compound  case  functional  remark  result
three-step thermal ALD of IrSi (IrH(PF3)4/Si2Cl6/H2) on the Si termination of IrSi(011) (axis convention b < a < c)  doses: 10 Pa for 2 s then 100 Pa for 10 s then 100 Pa for 10 s, with 5 s purges  a mean-field microkinetic model on optB88-vdW//rev-vdW-DF2 (worse than guessing on published processes)  this model missed its lab check; growth from the precursor alone may be false; some by-products' volatility is assumed; saturation is unsure, as dense layers rebuild the surface; no growth of IrSi; that may be false, as this functional puts deposition too far uphill; not yet steady  net Ir GPC at 300 °C 0.050 atoms/nm²; net Si GPC at 300 °C 0.054 atoms/nm²; net Ir GPC at 400 °C 0.061 atoms/nm²; net Si GPC at 400 °C 0.083 atoms/nm²
thermal ALD of iridium films on Ir(111) from IrCl(CO)3, with (CH3)2NNH2 as the second reactant  doses: 10 Pa for 2 s then 100 Pa for 10 s, with 5 s purges  a mean-field microkinetic model on r2SCAN+rVV10//rev-vdW-DF2 (worse than guessing on published processes)  this model missed its lab check; the model has no sink for the precursor's carbon, so any that stays limits growth; no growth of Ir, with solid C favoured; that may be false, as this functional puts deposition too far uphill; not yet steady  net Ir GPC at 100 °C 0.0054 atoms/nm²